At the HSE06 hybrid DFT level, interstitial H near the interface of Al2O3 on cation-terminated In0.5Ga0.5As(001) (0.1 Å into the amorphous Al2O3 from interface 1, the upper cation-terminated (001) face of In0.5Ga0.5As against Al2O3, bonded to 1 O at charge +1, bonded to 1 O at charge -1) (remark: one site in one model; one charge is only metastable; the H stays a proton, with its electrons on the stack's own atoms; its depth differs with its charge; this method missed its lab check) shows a transition level above valence band of In0.5Ga0.5As (+1/0) of 1.32 eV, a transition level below conduction band of In0.5Ga0.5As (+1/0) of -0.80 eV, a transition level above valence band of amorphous Al2O3 (+1/0) of 3.67 eV, a transition level below conduction band of amorphous Al2O3 (+1/0) of 1.77 eV, a transition level above valence band of In0.5Ga0.5As (+1/-1) of 1.07 eV and a transition level below conduction band of In0.5Ga0.5As (+1/-1) of -0.55 eV. According to HISS, an H interstitial near the interface of pseudomorphic In₀.₅Ga₀.₅As with InP(001) (distance 1.1 Å into InP from interface 1, bonding: 1 P at q = +1, 2 In at q = -1) (remark: one site in one model; a metastable level in HSE06; the same calculation in HSE06 missed its lab check) has a transition level above valence band of In0.5Ga0.5As (0/-1) of 0.68 eV.